Interstitial C next to a vacancy of Zr in ZrSi in Cmcm was studied in LAK + defect scattering theory (remark: not checked against measurements), where its Δρ0,avg/c in the dilute limit equals 85.5 μΩ cm per at.%.
Within r²SCAN + defect scattering theory, the Cᵢ-Vac_Al complex in tantalum trialuminide (Al₃Ta) in #139 (Al(2b) vacancy in the D0₂₂ phase) (remark: not checked against measurements; only the initial slope, as a whole at.% may add far less; spin-orbit coupling would change it) is found to have a Δρ0,avg/c in the dilute limit of 37.5 μΩ cm per at.%, a specific residual resistivity along the a axis (dilute limit) of 37.0 μΩ cm per at.% and a residual resistivity increase per at.% of defects along [001], dilute limit of 38.6 μΩ cm per at.%.
The Hᵢ-Vac_Ti complex in titanium monosilicide (TiSi) in #62 was studied in r²SCAN + defect scattering theory (remark: not checked against measurements; only the initial slope, as a whole at.% may add far less), where its Δρ0,avg/c in the dilute limit equals 97.9 μΩ cm per at.%, its specific residual resistivity along the a axis (dilute limit) equals 107 μΩ cm per at.%, its b-axis residual resistivity per atomic percent in the dilute limit equals 92.6 μΩ cm per at.% and its residual resistivity increase per at.% of defects along [001], dilute limit equals 94.4 μΩ cm per at.%.
Within RPBE + defect scattering theory, the point defect Oᵢ in Al₃Cu₂ in #164 (displacing one Cu atom from its lattice site) (remark: not checked against measurements; less reliable, as a host atom has left its site; another form has nearly the same energy) is found to have a Δρ0,avg/c in the dilute limit of 21.5 μΩ cm per at.%.
Within RPBE + defect scattering theory, Ni on Co's site near Co on Si's site in cobalt disilicide (CoSi₂) in #225 (remark: not checked against measurements) is found to have a dρ_0/dc (c → 0) of 23.2 μΩ cm per at.%.
Within PBEsol + defect scattering theory, the rearranged defect that began as C on Al's site in Al3Ir in P63/mmc (begun on the 4f Al site) (remark: not checked against measurements; the lattice has imaginary phonons in one or more functionals; may not be converged with the cell's size; a host atom left its site as it relaxed; may depend on the cell's size; another form has nearly the same energy) is found to have a Δρ0,avg/c in the dilute limit of 101 μΩ cm per at.%.
Interstitial O next to a vacancy of Lu in Al2Lu in Fd-3m was studied in PBEsol + defect scattering theory (remark: not checked against measurements), where its dρ_0/dc (c → 0) equals 41.6 μΩ cm per at.%.
Within PBEsol + defect scattering theory, the H_Al-derived rearranged defect in AlCu in #12 (initial site Al(4i), nearest-neighbor distance to Cu 2.50 Å, β = 125°) (remark: not checked against measurements; a host atom left its site as it relaxed) is found to have a Δρ0,avg/c in the dilute limit of 6.65 μΩ cm per at.%.
Within RPBE + defect scattering theory, the Nᵢ-Vac_Ta complex in tantalum (Ta) in #229 is found to have a dρ_0/dc (c → 0) of 8.84 μΩ cm per at.%.
The rearranged defect that replaces one Al with N in lithium aluminide (LiAl) in #227 was studied in RPBE + defect scattering theory (remark: not checked against measurements), where its dρ_0/dc (c → 0) equals 140 μΩ cm per at.%.
Within LAK + defect scattering theory, the Oᵢ-Vac_Al complex in copper dialuminide (CuAl₂) in #140 (remark: not checked against measurements) is found to have a Δρ0,avg/c in the dilute limit of 13.4 μΩ cm per at.%.
Within RPBE + defect scattering theory, the Cᵢ-Vac_Al complex in WAl₅ in #182 (Al(2d) vacancy) (remark: not checked against measurements; only the initial slope, as a whole at.% may add far less) is found to have a Δρ0,avg/c in the dilute limit of 51.2 μΩ cm per at.%.
Within RPBE + defect scattering theory, the rearranged defect that replaces one Si with N in palladium monosilicide (PdSi) in #62 (remark: not checked against measurements; less reliable, as a host atom has left its site; may depend on the cell's size) is found to have a Δρ0,avg/c in the dilute limit of 47.7 μΩ cm per at.%.
Within r²SCAN + defect scattering theory, the Oᵢ-Vac_Al complex in ReAl₆ in #63 (Al vacancy at Wyckoff 8e) (remark: not checked against measurements; only the initial slope, as a whole at.% may add far less; probably only metastable against splitting into two defects) is found to have a Δρ0,avg/c in the dilute limit of 61.6 μΩ cm per at.%, a specific residual resistivity along the a axis (dilute limit) of 93.2 μΩ cm per at.%, a b-axis residual resistivity per atomic percent in the dilute limit of 49.8 μΩ cm per at.% and a residual resistivity increase per at.% of defects along [001], dilute limit of 41.6 μΩ cm per at.%.
Within LAK + defect scattering theory, the H_Al-derived rearranged defect in nickel monoaluminide (NiAl) in #221 (remark: not checked against measurements; a host atom left its site as it relaxed; another form has nearly the same energy) is found to have a dρ_0/dc (c → 0) of 8.94 μΩ cm per at.%.
The Nᵢ-Vac_Hf complex in AlHf in #63 was studied in RPBE + defect scattering theory (remark: not checked against measurements; only metastable, as the same atoms are lower as a pair), where its Δρ0,avg/c in the dilute limit equals 50.3 μΩ cm per at.%.